Simulation summary

Calculations on GeSi3O8 (space group C2) with HSE yield a calculated E_g of 6.6 eV. Calculations on FeGa2Te4 (space group P-42m) (+1% biaxial strain in the (001) plane) with GGA-PBE yield a calculated E_g of 0.0 eV. Calculations on potassium magnesium fluoride fluoroperovskite (-1% biaxial strain in the (110) plane) with GW (G0W0@PBE) yield a calculated E_g of 11.2 eV. With GW (G0W0@LDA), we obtain for galena (PbS) (space group Fm-3m) (+4.5% uniaxial strain along [110]) a calculated E_g of 0.6 eV. In the lab, unstrained PbS (NaCl type, Fm-3m) shows a band gap of 0.42 eV. Calculations on potassium yttrium tetrafluoride (space group R-3m) (-2.4% uniaxial strain along [11-20]) with GGA-PBEsol yield a calculated E_g of 7.2 eV. Calculations on GeSn3O8 (space group Pmmm) with HSE yield a calculated E_g of 2.5 eV. Calculations on nickel phosphorus trisulfide (space group C2/m) (+1.5% biaxial strain in the (001) plane) with rVV10 yield a calculated E_g of 0.6 eV. In the lab, unstrained NiPS3 (monoclinic, C2/m) shows an optical gap of 1.6 eV. Calculations on Ga4TeSe3 (space group P3m1) (-2% biaxial strain in the (0001) plane) with PBE0@PBE yield a calculated E_g of 1.9 eV. With HSE, we obtain for BaSr2Ti3O9 (space group P-3m1) (+2.25% biaxial strain in the (0001) plane, other dimensions held) a calculated E_g of 3.1 eV. Calculations on CaMg2Bi2 (space group P-3m1) (+1% uniaxial strain along [1-100]) with GGA-PBE yield a calculated E_g of 0.5 eV. Calculations on La2TiScO6 (space group P4/mmm) (on the lattice of La2TiFeO6) with revPBE yield a calculated E_g of 0.0 eV. Calculations on In2Ga2SSe3 (space group P3m1) (+0.5% uniaxial strain along [1-100]) with HSE06@PBE yield a calculated E_g of 1.0 eV. Calculations on Ga3Al2P2Sb3 (space group Cm) (on the lattice of Ga3Al2As2Sb3) with WC yield a calculated E_g of 0.2 eV. With PBE+D3(BJ), we obtain for GeSi2N4 (space group Cc) (+0.5% biaxial strain in the (010) plane) a calculated E_g of 3.2 eV. With r²SCAN, we obtain for KLaHfTiO6 (space group F-43m) a calculated E_g of 2.9 eV. With HSE06@PBE, we obtain for Zn2SSe (space group P3m1) (+1.5% biaxial strain in the (0001) plane) a calculated E_g of 2.5 eV. With HSE, we obtain for ZrTiV2O8 (space group Cm) a calculated E_g of 2.7 eV. Calculations on Al4PAs2Sb (space group Amm2) with PBE0 yield a calculated E_g of 2.2 eV. Calculations on Al5GaN6 (space group P31m) (-3% uniaxial strain along [0001]) with GGA-PBEsol yield a calculated E_g of 3.6 eV. Calculations on In2Ga2As3Sb (space group R3m) with rev-vdW-DF2 yield a calculated E_g of 0.0 eV. Calculations on Pb3C2Ge (space group Cmc21) with GGA-PBE yield a calculated E_g of 0.0 eV. With GGA-PBE, we obtain for WMo3N2 (space group Cm) (-4.5% biaxial strain in the (001) plane, other dimensions held) a calculated E_g of 0.0 eV. With r2SCAN0, we obtain for ceria (CeO2) (space group Fm-3m) (+2% biaxial strain in the (111) plane, other dimensions held) a calculated E_g of 4.4 eV. As measured, unstrained CeO2 (Fm-3m) has a band gap of 3.15 eV. With GW (G0W0@PBE), we obtain for Ga3P2As (space group P3m1) (+0.8% biaxial strain in the (0001) plane) a calculated E_g of 1.7 eV.